Calculated properties

HfZr2TiN4 [P3m1] / r2SCAN+SOC / density of electronic states g(E) within roughly 0.2 eV on either side of the Fermi level: 0.285 states/eV per atom
Pd1 Rh2 [I4/mmm, #139], (100) surface, 8.1 Å film / DFT (r2SCAN) / density of electronic states g(E) within roughly 0.2 eV on either side of the Fermi level: 1.745 states/eV per atom